## trigonal Ra₃CoNb₂O₉ (space group P-3m1, #164)
r2SCAN+U results
conduction-band density-of-states effective mass: 1.1 m₀
effective density of states in the conduction band at room temperature: 3.1e+19 per cm³
energy difference from the first conduction band to the next with the same spin: 0.31 eV
m_h*: 11 m₀
DOS effective mass m*_DOS (holes): 8.3 m₀
effective valence band density of states (300 K): 6e+20 per cm³

## hexagonal Cs₄RbKBi₂ (space group P-6m2, #187)
r2SCAN+rVV10 results
conduction-band density-of-states effective mass: 0.16 m₀
effective density of states in the conduction band at room temperature: 1.6e+18 per cm³
energy separation to the next conduction band: 1.71 eV
m_h*: 2.1 m₀
DOS effective mass m*_DOS (holes): 3.7 m₀
effective valence band density of states (300 K): 1.8e+20 per cm³

## triclinic CsH₂ClF₈ (space group P-1, #2)
r²SCAN results
conduction-band density-of-states effective mass: 10 m₀
effective density of states in the conduction band at room temperature: 7.9e+20 per cm³
energy separation to the next conduction band: 0.68 eV
m_h*: 22 m₀
DOS effective mass m*_DOS (holes): 20 m₀
effective valence band density of states (300 K): 2.3e+21 per cm³

## tetragonal K₂UGeO₆ (space group P4₂/m, #84)
r²SCAN results
conduction-band density-of-states effective mass: 43 m₀
effective density of states in the conduction band at room temperature: 7e+21 per cm³
energy separation to the next conduction band: 0.00 eV
m_h*: 4.5 m₀
DOS effective mass m*_DOS (holes): 6.4 m₀
effective valence band density of states (300 K): 4e+20 per cm³

## orthorhombic La₂ScSbO₇ (space group Imma, #74)
r²SCAN results
conduction-band density-of-states effective mass: 0.62 m₀
effective density of states in the conduction band at room temperature: 1.2e+19 per cm³
energy separation to the next conduction band: 1.28 eV
m_h*: 1.3 m₀
DOS effective mass m*_DOS (holes): 1.7 m₀
effective valence band density of states (300 K): 5.7e+19 per cm³

## orthorhombic Rb₂MoBr₅Cl (space group Fmm2, #42)
r2SCAN+U+rVV10 results
conduction-band density-of-states effective mass: 2.2 m₀
effective density of states in the conduction band at room temperature: 8.2e+19 per cm³
energy difference from the first conduction band to the next with the same spin: 1.27 eV
m_h*: 2.0 m₀
DOS effective mass m*_DOS (holes): 4.0 m₀
effective valence band density of states (300 K): 2e+20 per cm³

## orthorhombic Fr₂AuAs (space group Cmcm, #63)
r2SCAN+rVV10 results
conduction-band density-of-states effective mass: 0.65 m₀
effective density of states in the conduction band at room temperature: 1.3e+19 per cm³
energy separation to the next conduction band: 0.05 eV
m_h*: 0.89 m₀
DOS effective mass m*_DOS (holes): 0.93 m₀
effective valence band density of states (300 K): 2.3e+19 per cm³

## trigonal KLiSbCl₆ (space group P-31c, #163)
r2SCAN+rVV10 results
conduction-band density-of-states effective mass: 1.2 m₀
effective density of states in the conduction band at room temperature: 3.2e+19 per cm³
energy difference from the first conduction band to the next with the same spin: 0.00 eV
E_CBM(opposite spin) − E_CBM: 3.72 eV
m_h*: 25 m₀
DOS effective mass m*_DOS (holes): 12 m₀

## tetragonal Cs₂RhBr₄F₂ (space group I4/mmm, #139)
r2SCAN+rVV10 results
conduction-band density-of-states effective mass: 3.5 m₀
effective density of states in the conduction band at room temperature: 1.6e+20 per cm³
energy difference from the first conduction band to the next with the same spin: 1.23 eV
E_CBM(opposite spin) − E_CBM: 1.05 eV
m_h*: 1.3 m₀
DOS effective mass m*_DOS (holes): 2.3 m₀

## NaVCl2F4 (space group C2/m)
r²SCAN results
conduction-band density-of-states effective mass: 14 m₀
effective density of states in the conduction band at room temperature: 1.3e+21 per cm³
energy separation to the next conduction band: 0.00 eV
m_h*: 5.5 m₀
DOS effective mass m*_DOS (holes): 11 m₀
effective valence band density of states (300 K): 9.2e+20 per cm³

## trigonal LaScTeO₆ (space group P-31c, #163)
r²SCAN results
conduction-band density-of-states effective mass: 1.1 m₀
effective density of states in the conduction band at room temperature: 2.9e+19 per cm³
energy separation to the next conduction band: 0.02 eV
m_h*: 4.2 m₀
DOS effective mass m*_DOS (holes): 6.8 m₀
effective valence band density of states (300 K): 4.5e+20 per cm³

## rhombohedral Cs₃Rb₃NiF₈ (space group R-3m, #166)
r2SCAN+U results
conduction-band density-of-states effective mass: 0.50 m₀
effective density of states in the conduction band at room temperature: 8.9e+18 per cm³
energy difference from the first conduction band to the next with the same spin: 1.23 eV
E_CBM(opposite spin) − E_CBM: 0.03 eV
m_h*: 12 m₀
DOS effective mass m*_DOS (holes): 15 m₀